Computed values

C2H4Sb4 [Cc]; r2SCAN+rVV10; electron band mass: 0.47 m₀
KB3S5 [P1]; BLYP+D3(BJ); electron band mass: 1.17 m₀
Ta2O5 (tantalum pentoxide) [C2/m], under biaxial strain of -2.25% in the (010) plane, other dimensions fixed; HSE; electron band mass: 0.69 m₀
Al5B2P2As5 [R3m], under biaxial strain of +3% in the (0001) plane; SCAN; electron band mass: 0.28 m₀